DFT results

Q: What does ωB97M-V//ωB97X-D3(BJ) give for gaseous VOF2 (name: difluorooxovanadium)?
A: The V 3d share of the extra electron's orbital in the relaxed anion is 87 %, the F 2p share of the extra electron's orbital in the relaxed anion is 10 % and the root-mean-square radius of the extra electron's orbital in the relaxed anion is 1.0 Å.

Q: What does ωB97M-V//ωB97X-D3(BJ) give for gaseous VCp (name: (cyclopentadienyl)vanadium) (remark: a ground state's spin is unsure)?
A: The V 3d share of the extra electron's orbital in the relaxed anion is 74 %, the C 2p share of the extra electron's orbital in the relaxed anion is 13 %, the share of the extra electron's orbital in the relaxed anion that lies outside the free atoms' occupied shells is 13 % and the root-mean-square radius of the extra electron's orbital in the relaxed anion is 1.8 Å.

Task: estimate the ωB97M-V//ωB97X-D3(BJ) result for gaseous VCl4 (name: vanadium tetrachloride).
Answer: V 3d share of the extra electron's orbital in the relaxed anion 72 %, Cl 3p share of the extra electron's orbital in the relaxed anion 25 % and root-mean-square radius of the extra electron's orbital in the relaxed anion 1.4 Å

Q: What does ωB97M-V//ωB97X-D3(BJ) give for gaseous VO2 (name: vanadium dioxide)?
A: The V 3d share of the extra electron's orbital in the relaxed anion is 79 %, the O 2p share of the extra electron's orbital in the relaxed anion is 13 %, the share of the extra electron's orbital in the relaxed anion that lies outside the free atoms' occupied shells is 8 % and the root-mean-square radius of the extra electron's orbital in the relaxed anion is 1.2 Å.

Task: estimate the ωB97M-V//ωB97X-D3(BJ) result for gaseous VO(OMe)2 (name: dimethoxooxovanadium).
Answer: V 3d share of the extra electron's orbital in the relaxed anion 82 %, O 2p share of the extra electron's orbital in the relaxed anion 15 % and root-mean-square radius of the extra electron's orbital in the relaxed anion 1.2 Å

Task: estimate the ωB97M-V//ωB97X-D3(BJ) result for gaseous V(SH)4 (name: tetrakis(sulfanyl)vanadium).
Answer: V 3d share of the extra electron's orbital in the relaxed anion 74 %, S 3p share of the extra electron's orbital in the relaxed anion 22 % and root-mean-square radius of the extra electron's orbital in the relaxed anion 1.5 Å

Q: What does ωB97M-V//ωB97X-D3(BJ) give for gaseous V(OH)4 (name: tetrahydroxovanadium)?
A: The V 3d share of the extra electron's orbital in the relaxed anion is 70 %, the O 2p share of the extra electron's orbital in the relaxed anion is 24 %, the share of the extra electron's orbital in the relaxed anion that lies outside the free atoms' occupied shells is 5 % and the root-mean-square radius of the extra electron's orbital in the relaxed anion is 1.2 Å.

Task: estimate the ωB97M-V//ωB97X-D3(BJ) result for gaseous V(O)Me2 (name: dimethyloxovanadium).
Answer: V 3d share of the extra electron's orbital in the relaxed anion 79 %, V 4s share of the extra electron's orbital in the relaxed anion 15 % and root-mean-square radius of the extra electron's orbital in the relaxed anion 1.3 Å